At the r²SCAN on HSE06 geometries level, gallium incorporated on the aluminum sublattice adjacent to silicon incorporated on the aluminum sublattice in theta-aluminum oxide (charge 0, spin 1/2, on the Al site with 4 O at a mean 1.77 Å and the Al site with 4 O at a mean 1.77 Å, about C1 symmetry, nucleus: Al with 6 O at 1.80 to 2.02 Å, 3.28 Å from the atom with the most spin) (remark: this charge is never the stable one) shows a quadrupole coupling eQVzz/h of ²⁷Al of -6.61 MHz and a net spin on the atom (in its Voronoi cell) of 0.015 electrons.
According to hybrid DFT (HSE06), aluminum incorporated on the zirconium sublattice adjacent to the hydrogen interstitial in monoclinic zirconium dioxide (charge -1, spin 1/2, about C1 symmetry, nucleus: Al with 6 O at 1.88 to 2.10 Å, part of the defect, 4.25 Å from the atom with the most spin) (remark: this charge is never the stable one) has a quadrupole coupling eQVzz/h of ²⁷Al of 5.71 MHz, a field-gradient asymmetry η of 0.71 and a net spin on the atom (in its Voronoi cell) of 0.000 electrons.
At the PBEsol on HSE06 geometries level, Be on Al's site next to Zr on Al's site in wurtzite AlN [P63mc] (charge +1, spin 1/2, about C1 symmetry, nucleus: Al with 4 N at 1.87 to 1.90 Å, 1.89 Å from the atom with the most spin, the lower in isotropic coupling's size of 2 such) shows a quadrupole coupling eQVzz/h of ²⁷Al of 4.84 MHz and a net spin on the atom (in its Voronoi cell) of 0.000 electrons.
According to r²SCAN on HSE06 geometries, aluminum incorporated on the gallium sublattice adjacent to cadmium incorporated on the gallium sublattice in α-gallium(III) nitride (charge 0, spin 1/2, about Cs symmetry, nucleus: Al with 4 N at 1.85 to 1.91 Å, part of the defect, 3.38 Å from the atom with the most spin) has a quadrupole coupling eQVzz/h of ²⁷Al of -2.92 MHz and a net spin on the atom (in its Voronoi cell) of 0.000 electrons.
At the PBEsol on HSE06 geometries level, aluminum incorporated on the silicon sublattice adjacent to nitrogen on the oxygen site in disilicon dinitride oxide (Si2N2O) [Cmc21] (charge 0, spin 1, about C1 symmetry, nucleus: Al with 4 N at 1.78 to 1.88 Å, part of the defect, 1.88 Å from the atom with the most spin) shows a quadrupole coupling eQVzz/h of ²⁷Al of 9.58 MHz and a net spin on the atom (in its Voronoi cell) of -0.002 electrons.
At the PBEsol on HSE06 geometries level, aluminum incorporated on the germanium sublattice adjacent to nitrogen incorporated on the oxygen sublattice in rutile germania (charge +1, spin 1/2, about C1 symmetry, nucleus: Al with 5 O at 1.76 to 1.97 Å and 1 N at 1.89 Å, part of the defect, 1.89 Å from the atom with the most spin) (remark: this charge is never the stable one) shows a quadrupole coupling eQVzz/h of ²⁷Al of 6.50 MHz and a net spin on the atom (in its Voronoi cell) of 0.001 electrons.
According to PBEsol on HSE06 geometries, aluminum incorporated on the silicon sublattice adjacent to nitrogen incorporated on the oxygen sublattice in zircon-type hafnium orthosilicate (charge +3, spin 1/2, about C1 symmetry, nucleus: Al with 4 O at 1.70 to 1.81 Å, part of the defect, 2.91 Å from the atom with the most spin) has a quadrupole coupling eQVzz/h of ²⁷Al of -13.3 MHz and a net spin on the atom (in its Voronoi cell) of 0.001 electrons.
At the DD-PBE0 on HSE06 geometries level, an aluminum substitutional adjacent to a nitrogen substitutional in carbon (C) [Fd-3m] (charge +1, spin 1/2, about Cs symmetry, nucleus: Al with 1 N at 1.76 Å and 3 C at 1.76 to 1.80 Å, part of the defect, 1.79 Å from the atom with the most spin) (remark: probably depends on the cell's size) shows a quadrupole coupling eQVzz/h of ²⁷Al of -16.7 MHz and a net spin on the atom (in its Voronoi cell) of 0.049 electrons.